DFT results

r²SCAN ΔSCF on r²SCAN+rVV10 geometries gives a surface N atom (bonded to 2 Si, and to Hf of the adsorbate; 1.5 Å below the adsorbate-free surface's top heavy atom) beside the adsorbed product of the step Hf-N-H* + BCl3 → Hf-N-BCl2* + HCl (earlier: HfCl4 binds at N-H and loses Cl as HCl, then NH3 replaces the grafted group's Cl with NH2, releasing HCl (three times)) on β-Si3N4(0001) termination carrying 6.0 NH2 + 6.0 NH per nm² (at a coverage of 0.67/nm²) (remark: its lab check passed, but had no case like this; the product may have lower forms) a N 1s binding energy (referenced to the vacuum level of the adsorbate-free surface, calibrated to one measured line) of 399.49 eV, an EB(N 1s) − EB(substrate N 1s) of -0.93 eV, an initial-state N 1s chemical shift referenced to the substrate signal of -0.84 eV and a final-state component of the N 1s CLS (referenced to the substrate line) of -0.09 eV.

r²SCAN ΔSCF on r²SCAN+rVV10 geometries gives an N atom (in C4H14HfN3; bonded to 2 C and Hf; one of 2 alike) of the adsorbed product of the step O-Hf(C5H5)(NMe2)2* + NH3 → O-Hf(NH2)(NMe2)2* + CpH (earlier: HfCp(NMe2)3 binds at O-H and loses NMe2 as HNMe2) on α-cristobalite SiO2 (101) with silanol number αOH = 4.9 nm⁻² (single silanols) (at a coverage of 0.61/nm²) (remark: its lab check passed, but had no case like this; the product may have lower forms) a N 1s binding energy (referenced to the vacuum level of the adsorbate-free surface, calibrated to one measured line) of 403.03 eV.